Simulation summary

TiAl2SrO6 (space group I-42m, No. 121)
functional: DFT-PBE
remark: doubtful: it includes the strain energy of another functional's geometry
E_form: -2.78 eV/atom

NiHg2NaF7 (space group Imma, No. 74)
functional: PBE+U
a-axis length: 7.520 Å
b lattice parameter: 7.744 Å
lattice parameter c: 11.32 Å